Ca3Hf5Zr2N10 (R-3m) by r2SCAN meta-GGA -> E_f -1.87 eV per atom
palladium telluride Pd15Te4 (P2_13), non-spin-polarized by r2SCAN meta-GGA -> E_f -0.21 eV per atom
Li2H4TeO6 (P1) by r2SCAN+rVV10 -> E_f -1.42 eV per atom
rubidium niobium oxide Rb3NbO4 (P2_13) by HSE06 hybrid DFT -> E_f -2.19 eV per atom
AuAgPt2IrNi2 (Cmmm) by r2SCAN+rVV10 -> E_f -0.02 eV per atom
zinc ruthenium fluoride ZnRuF7 (Imma) by r2SCAN meta-GGA -> E_f -2.17 eV per atom
Zr32N43 (Cm) by r2SCAN meta-GGA -> E_f -1.76 eV per atom
lithium silver indium sulfide LiAgIn2S4 (I-4) by r2SCAN meta-GGA -> E_f -0.85 eV per atom
zinc tin antimonide ZnSn2Sb (I-42d) by r2SCAN+rVV10 -> E_f 0.13 eV per atom
Re3Mo4Ta3Li4N16 (Amm2) by DFT (PBEsol) -> E_f -0.87 eV per atom
magnesium platinum phosphide MgPt4P (P4/mmm) by r2SCAN meta-GGA -> E_f -0.52 eV per atom
MgAuAl intermetallic (F-43m) by r2SCAN meta-GGA -> E_f -0.46 eV per atom